First-principles data

Within DFT-PBEsol, MnPtNi2 (space group #65) (remark: not the ground state) is found to have an E_f of -0.1 eV/atom.